{"compound": "HfTaCu", "space_group": "P4/nmm, no. 129", "method": "vdW-DF2", "density of states within about 0.2 eV of the Fermi energy [states/eV per atom]": 1.251}
{"compound": "WHfO4", "space_group": "Imm2, no. 44", "system": "lattice parameters set to WTiO4 values", "method": "HSE06", "density of states within about 0.2 eV of the Fermi energy [states/eV per atom]": 0.203}
{"compound": "L12 TiPd3", "system": "(111) biaxial strain, ε = -1.5%", "method": "r2SCAN", "remark": "doubtful: the average over energy may be far from the value at the Fermi level itself, and can even change the other way", "density of states within about 0.2 eV of the Fermi energy [states/eV per atom]": 0.487}
{"compound": "Pt3Rh", "space_group": "P63/mmc, no. 194", "method": "PBEsol", "density of states within about 0.2 eV of the Fermi energy [states/eV per atom]": 1.943}
{"compound": "NbS", "space_group": "P-6m2, no. 187", "method": "vdW-DF-cx", "density of states within about 0.2 eV of the Fermi energy [states/eV per atom]": 0.607, "mean magnitude of the group velocity on the Fermi surface [10⁵ m/s]": 5.685}
{"compound": "Ta2Ru3Al", "space_group": "P4/mmm, no. 123", "method": "WC", "density of states within about 0.2 eV of the Fermi energy [states/eV per atom]": 0.821}
{"compound": "Sn5Si2C", "space_group": "P3m1, no. 156", "method": "PBEsol", "density of states within about 0.2 eV of the Fermi energy [states/eV per atom]": 0.270}
{"compound": "TaNbSiC3", "space_group": "P3m1", "system": "on the lattice of TaCrSiC3", "method": "r2SCAN", "density of states within about 0.2 eV of the Fermi energy [states/eV per atom]": 0.391}
{"compound": "HfTiMoNi", "space_group": "P4mm, no. 99", "method": "vdW-DF3-opt2", "density of states within about 0.2 eV of the Fermi energy [states/eV per atom]": 0.871}
{"compound": "YPdAl5", "space_group": "P4/mmm", "method": "r2SCAN+rVV10", "density of states within about 0.2 eV of the Fermi energy [states/eV per atom]": 0.285}
{"compound": "ZrTe", "space_group": "P-6m2", "system": "+0.8% biaxial strain in the (10-10) plane", "method": "LDA", "density of states within about 0.2 eV of the Fermi energy [states/eV per atom]": 0.141, "elastic strain energy [meV atom⁻¹]": 1.725, "average in-plane stress (tensile positive) [GPa]": 1.527}
{"compound": "VB2", "space_group": "R-3m", "system": "+0.8% uniaxial strain along [0001]", "method": "HSE06", "density of states within about 0.2 eV of the Fermi energy [states/eV per atom]": 0.139, "elastic strain energy [meV atom⁻¹]": 0.961, "uniaxial normal stress (compression negative) [GPa]": 4.606}
{"compound": "HfW2N", "space_group": "Cmmm, no. 65", "method": "BLYP", "density of states within about 0.2 eV of the Fermi energy [states/eV per atom]": 0.719, "mean magnitude of the group velocity on the Fermi surface [10⁵ m/s]": 3.501}
{"compound": "ReRh2", "space_group": "Cmcm", "system": "at 2.5 GPa", "method": "r2SCAN", "density of states within about 0.2 eV of the Fermi energy [states/eV per atom]": 0.596}
{"compound": "Ca2PtInN", "space_group": "P4/mmm, no. 123", "method": "PBEsol", "density of states within about 0.2 eV of the Fermi energy [states/eV per atom]": 0.668}
{"compound": "Au4CuSn3", "space_group": "Pmm2", "method": "WC", "density of states within about 0.2 eV of the Fermi energy [states/eV per atom]": 0.355}
{"compound": "CaLa2GeN", "space_group": "P4/mmm, no. 123", "method": "WC", "density of states within about 0.2 eV of the Fermi energy [states/eV per atom]": 0.475}
{"compound": "ScTiRh", "space_group": "P-62m, no. 189", "method": "r2SCAN+SOC", "density of states within about 0.2 eV of the Fermi energy [states/eV per atom]": 1.147}
{"compound": "MgTaAu2", "space_group": "I4/mmm, no. 139", "method": "rev-vdW-DF2", "density of states within about 0.2 eV of the Fermi energy [states/eV per atom]": 0.561, "mean magnitude of the group velocity on the Fermi surface [10⁵ m/s]": 4.826}
{"compound": "TiAgZnSn", "space_group": "P4mm, no. 99", "method": "HSE06", "density of states within about 0.2 eV of the Fermi energy [states/eV per atom]": 0.418, "mean magnitude of the group velocity on the Fermi surface [10⁵ m/s]": 4.477}
{"compound": "BaCaMg2", "space_group": "P4/mmm", "method": "r2SCAN", "density of states within about 0.2 eV of the Fermi energy [states/eV per atom]": 0.885, "mean magnitude of the group velocity on the Fermi surface [10⁵ m/s]": 4.119}
{"compound": "CaZnSn", "space_group": "F-43m, no. 216", "method": "PBEsol", "density of states within about 0.2 eV of the Fermi energy [states/eV per atom]": 0.137, "polycrystalline shear modulus in the Voigt-Reuss-Hill approximation [GPa]": 33.69, "Hill-averaged Young's modulus [GPa]": 82.59, "C11 [GPa]": 99.78, "C12 [GPa]": 25.37, "C44 [GPa]": 31.53}
{"compound": "RuWO5", "space_group": "Amm2, no. 38", "method": "HISS", "density of states within about 0.2 eV of the Fermi energy [states/eV per atom]": 0.148}
{"compound": "MgRhNi2C", "space_group": "P4/mmm, no. 123", "system": "lattice parameters set to MgCoNi2C values", "method": "LDA (VWN)", "density of states within about 0.2 eV of the Fermi energy [states/eV per atom]": 0.418, "maximum atom-resolved spin moment [μ_B]": 0.000}